Simulation summary

With DFT (r2SCAN), we obtain for K4FeTe3 (space group P-6m2, no. 187) a net magnetization of 0.00 μ_B/atom.
Calculations on Zn2MoO5 (space group C2, no. 5) with DFT (r2SCAN) yield a net magnetization of 0.00 μ_B/atom.